First-principles data

formula & symmetry & case & method & remark & result \\
\hline
bare monoclinic ZrO2(-111) & - & I atom (bonded to Zr of the surface; accepting an H bond from O) of reacted HI (split into I (on Zr) and H (on O)), coverage 0.75 per nm² & r2SCAN ΔSCF on r2SCAN+rVV10 geometries & not checked against measurements; other products may be lower & ΔBE(I 3d5/2) vs. I bonded to H in HI(g) -3.56 eV; initial-state contribution to the I 3d5/2 core-level shift relative to I bonded to H in gas-phase HI -1.27 eV; final-state contribution to the I 3d5/2 core-level shift relative to I bonded to H in gas-phase HI -2.29 eV \\
alpha-Al$_2$O$_3$ & No. 167 & Si atom occupying an Al lattice site adjacent to a Ge atom occupying an Al lattice site, charge +1, spin 1/2, about C1 symmetry, nucleus: O with 3 Al at 1.85 to 2.00 Å and 1 Ge at 1.87 Å, 1.87 Å from the atom with the most spin & DFT-HSE06 & this charge is never the stable one & isotropic ¹⁷O HFCC -98.0 MHz; anisotropic part b of the ¹⁷O hyperfine interaction (A∥ = a$_{iso}$ + 2b) -14.7 MHz; Voronoi spin population of the atom 0.084 electrons; s-orbital spin population in the atom's PAW sphere 0.011 electrons; PAW-sphere p spin population of the atom 0.067 electrons \\
IrSi & No. 62 & solute Ca atoms, rich limits set by the pure elements or spontaneous vacancies, ignoring other compounds & optB86b-vdW on r2SCAN geometries & the same calculation in r2SCAN missed its lab check; may not be converged with the cell's size; this route is in doubt & equilibrium activation energy for diffusion by the Si vacancy mechanism, relative to its most stable site (Ir-rich limit) 2.61 eV; Si-rich equilibrium activation enthalpy of diffusion via V_Si, with its most stable site as the zero of energy 6.13 eV \\
oxygen interstitial close to the amorphous SiO$_2$/amorphous InGaZnO$_4$ interface & - & 6.2 Å into the amorphous SiO2 from interface 2, bonded to 1 O + 1 Si at charge 0 & DFT-HSE06 & one site in one model & net spin magnetic moment in charge state 0 0.00 μ_B; shortest bond distance from the O atom, to a neighboring O, charge state 0 1.443 Å; partial charge of the oxygen atom from intrinsic atomic orbitals, charge state 0 -0.48 e \\
an O vacancy in amorphous In-Sn oxide (In:Sn = 5:1) & - & - & HISS & a learned potential made the glass; leaves out levels buried in the valence band; some of its traps are shallow in r2SCAN, and may ionise in a larger cell & std. dev. over sites of the occupied defect KS level, charge 0 0.32 eV \\
GaAl$_3$P$_4$ & No. 215 & K atom occupying a Ga lattice site, an ordered alloy & DD-RSH-CAM & a further charge may be stable & max. stable charge state q 1 e; lowest stable charge state -2 e \\
unpassivated GaAs(110) surface & - & etch step (*As)2(*AsF)GaF → the surface without it + GaF(g) (GaF leaving; once the site has reacted with 1 F2), 1.35 nm² cell & RPBE//r2SCAN+rVV10 & not checked against measurements; a spin crossing wasn't calculated; it's only for a move to another site; the saddle may be that of another motion & overall activation barrier including desorption (largest uphill energy difference from any state to a later one) 2.05 eV \\
a-InGaZnO (In:Ga:Zn = 1:4:1) & - & O atom (bonded to 1 In and 2 Ga; 3.85 Å from the defect) at interstitial H (charge -1; as a hydroxyl; nearest metals Zn at 2.3 Å, Ga at 2.3 Å, In at 2.5 Å, Ga at 2.8 Å and Ga at 3.0 Å) & HSE06 on r2SCAN geometries & such values missed their lab check; a learned potential made the glass; metals trap two of the electrons, and in HSE06 such forms are almost never as stable as charge +1 & C_Q(¹⁷O) 5.97 MHz \\